Calculated properties

We ran DD-PBE0 on HSE06 geometries on Ge on Y's site next to Ge on Y's site in cubic Y2O3 in Ia-3 (charge -1, spin 1/2, on the Y site with 6 O at a mean 2.28 Å and the Y site with 6 O at a mean 2.28 Å, about C1 symmetry) (remark: this charge is never the stable one) and found that its net spin on all the Ge atoms is 0.50 electrons, its net spin on all the O atoms is 0.48 electrons and its net spin on all the Y atoms is 0.02 electrons.